First-principles data

TiCu2Al (space group Fm-3m), (001) plane strained biaxially by +1.6% by EAM (force field) => lowest optical phonon at the zone centre (negative if imaginary) 154.0 cm⁻¹